Formula  Symmetry  System  Functional  Remark  Result
Sn4GeS4Se6  P3m1  -  PBEsol+D3  -  computed E_LUMO − E_HOMO 0.000 eV
GaAl3Sb4  Pmm2  neutral Sb-on-Al antisite (site 2 of 2), 32-atom cell  TASK  -  computed E_LUMO − E_HOMO 0.480 eV
Sn3Si4Ge7  Imm2  Pb substituting for Si (site 4 of 4), 1 in 8  DFT (LDA)  -  computed E_LUMO − E_HOMO 0.034 eV
Si4Ge3Sn  Amm2  neutral silicon vacancy (next to 2 Ge, 1 Si and 1 Sn), periodic cell with 32 atoms  r²SCAN+SOC  -  computed E_LUMO − E_HOMO 0.000 eV
beta-MoSi2  P6222  Ni substituting for Si, 1 in 18  DFT-HSE06  -  computed E_LUMO − E_HOMO 0.000 eV
Hf2TiS4Se2  P-3m1  bismuth-for-selenium substitution, 1-in-8 replacement  mBEEF  -  computed E_LUMO − E_HOMO 0.000 eV
TaNb5As2P4  P1  -  DFT-HSE06  -  computed E_LUMO − E_HOMO 0.000 eV
α-SrSiO3  C2/c  In substituting for Si (site 1 of 2), 1 in 6  DFT-HSE06  doubtful: the k-mesh, or the interpolation on it, may be too coarse  computed E_LUMO − E_HOMO 0.336 eV
Zn-kapellasite (H6Cu3ZnO6Cl2)  -  neutral zinc on the copper site, periodic cell with 36 atoms  B3LYP  -  computed E_LUMO − E_HOMO 3.475 eV; net magnetic moment of the simulation cell (spin only) 5 μB; largest local spin magnetic moment μ_spin 0.744 μB
C40 CrSi2  -  copper-for-silicon substitution, 1-in-18 replacement  N12-SX  -  computed E_LUMO − E_HOMO 0.000 eV; net magnetic moment of the simulation cell (spin only) 3 μB; largest local spin magnetic moment μ_spin 0.714 μB
Sn2Ge5Si9  P1  neutral silicon vacancy (site 2 of 9), periodic cell with 32 atoms  DFT-HSE06  -  computed E_LUMO − E_HOMO 0.000 eV
MgSn4Te5  C2/m  -  DFT (LDA)  -  computed E_LUMO − E_HOMO 0.000 eV